Computed values

monoclinic zirconium dioxide in P21/c, Pd-for-Zr substitution, charge +1, spin 1/2, about C1 symmetry, nucleus: Zr with 7 O at 2.04 to 2.30 Å, 4.78 Å from the atom with the most spin by HSE (remark: hardly checked against measurements for such a metal; a lower, rearranged state exists; the isotropic part is numerically unsure by about 3 MHz; the isotropic part lacks core polarization) → isotropic hyperfine parameter a for zirconium-91 -0.56 MHz